How well do first-principles methods describe GaP (F-43m)?

Lattice thermal conductivity at 300 K: calculated: Boltzmann equation in PET-MAD, on a structure that the potential relaxed and DFT didn't, by the Boltzmann equation in a learned potential 88.66 W/(m K) | expt.: 110 W/(m K) (thermal conductivity, 300 K); 77 W/(m K) (thermal conductivity, zincblende, 298 K); 75.2 W/(m K) (thermal conductivity, cubic, 298 K)